DFT results

formula & symmetry & system & theory & remark & result \\
\hline
C7 Nb2 Ta4 Ti1 & Cm, No. 8 & neutral V_C defect (site 7 of 7), 42-site supercell & DFT (r2SCAN) & - & average outward movement of the atoms coordinating the defect site 0.099 Å; max. displacement of host atoms 0.108 Å \\
SrNi2Si2N & I4/mmm & neutral Si-on-Ni antisite, 30-atom cell & DFT (r2SCAN) & - & average outward movement of the atoms coordinating the defect site 0.106 Å; max. displacement of host atoms 0.114 Å \\
KTaO3 (potassium metatantalate) & Cmmm, No. 65 & neutral V_O defect (site 3 of 3), 30-site supercell & DFT (r2SCAN) & - & average outward movement of the atoms coordinating the defect site 0.079 Å; max. displacement of host atoms 0.088 Å \\
Ga2 S1 Te1 & Cm, No. 8 & neutral V_Ga defect (site 1 of 6), 36-site supercell & r2SCAN+D3(BJ) & - & average outward movement of the atoms coordinating the defect site 0.123 Å; max. displacement of host atoms 0.513 Å \\
KMgCuS2 & P2/c & neutral Cu vacancy, 40-atom cell & DFT (r2SCAN) & - & average outward movement of the atoms coordinating the defect site -0.613 Å; max. displacement of host atoms 0.623 Å \\
Os1 Ru1 Te4 & P2/m, No. 10 & neutral V_Ru defect, 24-site supercell & DFT (r2SCAN) & - & average outward movement of the atoms coordinating the defect site 0.019 Å; max. displacement of host atoms 0.059 Å \\
Ir2 Np1 Si2 & P4/nmm, No. 129 & neutral V_Ir defect (5-fold site), 40-site supercell & DFT-PBEsol & not the ground state & average outward movement of the atoms coordinating the defect site -0.223 Å; max. displacement of host atoms 0.243 Å \\
CaGaAlS4 & Cmcm & neutral Al vacancy, 56-atom cell & DFT-PBEsol & - & average outward movement of the atoms coordinating the defect site 0.097 Å; max. displacement of host atoms 0.750 Å \\
As2 Ga4 In3 Sb5 & P1, No. 1 & neutral V_Sb defect (site 4 of 5), 28-site supercell & DFT (r2SCAN) & - & average outward movement of the atoms coordinating the defect site -0.265 Å; max. displacement of host atoms 1.100 Å \\
Zr3MoRh2 & P4/mmm & neutral Rh vacancy, 24-atom cell & DFT (r2SCAN) & - & average outward movement of the atoms coordinating the defect site -0.018 Å; max. displacement of host atoms 0.077 Å \\
Y2SiSe & P4/mmm & neutral Y vacancy (next to 4 Se and 2 Si), 32-atom cell & DFT (r2SCAN) & - & average outward movement of the atoms coordinating the defect site 0.043 Å; max. displacement of host atoms 0.095 Å \\
double perovskite Ba2LuBiO6 & - & neutral V_O defect, 30-site supercell & DFT (r2SCAN) & - & average outward movement of the atoms coordinating the defect site 0.045 Å; max. displacement of host atoms 0.387 Å \\
Al6 As5 P1 & Cm, No. 8 & neutral V_Al defect (site 3 of 4), 36-site supercell & DFT-PBEsol & - & average outward movement of the atoms coordinating the defect site -0.152 Å; max. displacement of host atoms 0.305 Å \\
Al4 Mg5 Zn4 & P-1, No. 2 & neutral V_Mg defect (4-fold site), 26-site supercell & DFT (r2SCAN) & - & average outward movement of the atoms coordinating the defect site -0.262 Å; max. displacement of host atoms 0.275 Å \\
Zr2AuC & P63/mmc & neutral C vacancy, 32-atom cell & DFT (r2SCAN) & - & average outward movement of the atoms coordinating the defect site 0.070 Å; max. displacement of host atoms 0.077 Å \\
CeCo12B6 & R-3m & neutral B-on-Co antisite (3-fold site), 38-atom cell & DFT-PBEsol & - & average outward movement of the atoms coordinating the defect site -0.052 Å; max. displacement of host atoms 0.149 Å \\
In5 Sr1 & F-43m, No. 216 & neutral V_Sr defect, 24-site supercell & DFT (r2SCAN) & - & average outward movement of the atoms coordinating the defect site -0.168 Å; max. displacement of host atoms 0.620 Å \\
AgGa4Al3 & P-1 & neutral Al vacancy (10-fold site), 32-atom cell & DFT-PBEsol & - & average outward movement of the atoms coordinating the defect site -0.108 Å \\
Ge1 Ru5 Sc6 & Immm, No. 71 & neutral Sc_Ru defect (site 2 of 3), 24-site supercell & DFT (r2SCAN) & - & average outward movement of the atoms coordinating the defect site 0.135 Å; max. displacement of host atoms 0.166 Å \\
Be1 Se1 Te3 Zn3 & Cm, No. 8 & neutral Se_Te defect (next to 4 Zn), 32-site supercell & hybrid DFT (HSE06) & - & average outward movement of the atoms coordinating the defect site -0.121 Å; max. displacement of host atoms 0.157 Å \\
Co1 Ni1 P2 Sr1 & I-4m2, No. 119 & neutral Ni_Co defect, 25-site supercell & DFT-PBEsol & - & average outward movement of the atoms coordinating the defect site 0.026 Å; max. displacement of host atoms 0.027 Å \\
La2Ir4AlSn3 & P-4m2 & neutral Al-on-Sn antisite (4-fold site), 30-atom cell & DFT (r2SCAN) & - & average outward movement of the atoms coordinating the defect site -0.134 Å; max. displacement of host atoms 0.172 Å \\
Pt2PdNi9 & P4/mmm & neutral Pd vacancy, 48-atom cell & DFT (r2SCAN) & - & average outward movement of the atoms coordinating the defect site -0.065 Å; max. displacement of host atoms 0.075 Å \\
Bi1 Te1 U1 & P4/nmm, No. 129 & neutral V_U defect, 24-site supercell & DFT-PBEsol & - & average outward movement of the atoms coordinating the defect site -0.011 Å; max. displacement of host atoms 0.041 Å \\
MgZn7O8 & C2 & neutral Zn vacancy (site 1 of 4), 32-atom cell & DFT (r2SCAN) & - & average outward movement of the atoms coordinating the defect site 0.199 Å; max. displacement of host atoms 0.218 Å \\
B2 Mn3 & P4/mbm, No. 127 & neutral V_Mn defect (4-fold site), 40-site supercell & DFT (r2SCAN) & - & average outward movement of the atoms coordinating the defect site 0.054 Å; max. displacement of host atoms 0.099 Å \\
Ga2AlB2As5 & R3m & neutral Ga vacancy (site 1 of 2), 30-atom cell & DFT (r2SCAN) & - & average outward movement of the atoms coordinating the defect site -0.283 Å; max. displacement of host atoms 0.299 Å \\
HfCuAl2 & P4/mmm & neutral Cu-on-Hf antisite, 32-atom cell & DFT (r2SCAN) & - & average outward movement of the atoms coordinating the defect site -0.068 Å; max. displacement of host atoms 0.071 Å \\
NbRu5NiAl5 & I-4m2 & neutral Ru vacancy (next to 6 Al, 2 Nb and 6 Ru), 24-atom cell & DFT (r2SCAN) & - & average outward movement of the atoms coordinating the defect site -0.005 Å; max. displacement of host atoms 0.056 Å \\
Y8NSe3S3 & R-3m & neutral Y vacancy (5-fold site), 30-atom cell & DFT (r2SCAN) & - & average outward movement of the atoms coordinating the defect site 0.032 Å; max. displacement of host atoms 0.320 Å \\
Ag1 Se3 Sr1 Y1 & C2/m, No. 12 & neutral Se_Ag defect, 36-site supercell & DFT (r2SCAN) & - & average outward movement of the atoms coordinating the defect site 0.196 Å; max. displacement of host atoms 1.120 Å \\
Pb7Se6Te & R-3m & neutral Se-on-Pb antisite (site 3 of 4), 42-atom cell & hybrid DFT (HSE06) & - & average outward movement of the atoms coordinating the defect site 0.036 Å; max. displacement of host atoms 0.237 Å \\